- RbLiZnO2 in C2/m, (110) surface, 12.7 Å film: GGA-PBEsol VBM depth below vacuum 3.42 eV